Simulation summary

[DFT (r2SCAN)] W2IrPt(110) surface (P4/mmm), film 3.9 angstroms in thickness (remark: doubtful): density of states within about 0.2 eV of the Fermi level = 0.585 states/eV per atom
[DFT (r2SCAN)] HfAgCuIn, (110) film, about 14 Å thick, with Li for the outermost Ag (remark: doubtful): density of states within about 0.2 eV of the Fermi level = 0.428 states/eV per atom
[BLYP] NbRh, (001) film, about 11 Å thick, with Zr for the outermost Nb: density of states within about 0.2 eV of the Fermi level = 0.858 states/eV per atom
[DFT (r2SCAN)] MgSc4Al5(101) surface (P4/mmm), film 6.2 angstroms in thickness: density of states within about 0.2 eV of the Fermi level = 0.817 states/eV per atom